HISS run on missing oxygen atom in amorphous In-Zn oxide with an In-to-Zn atomic ratio of 1:5, 150-atom model no. 5, EF = E_CBM, chemical potential from ½O2 (remark: a learned potential made the glass; not checked against measurements) finished: site-minimum formation energy, charge +2 = 3.12 eV, site-minimum formation energy, charge 0 = 2.66 eV
HSE06 hybrid DFT run on oxygen vacancy in amorphous In–Ga–Zn–O (In:Ga:Zn = 2:1:1), 171-atom model no. 4, EF = E_CBM, chemical potential from ½O2 (remark: a learned potential made the glass; not checked against measurements) finished: site-minimum formation energy, charge 0 = 2.47 eV